Simulation summary

Crystal  Space group  System  Theory  CBM effective mass [m_e]
C6H4ClNO  P21, no. 4  at 0.5 GPa  r²SCAN+D4  5.44
Si6H18F2N2Pd  C2/m, no. 12  -  rVV10  1.43
Si5H10N2Te2  C2/c, no. 15  at 6 GPa  rVV10  0.88
C8H16N2O8S2  P-1  -1.5% uniaxial strain along [001], other dimensions held  HISS  3.72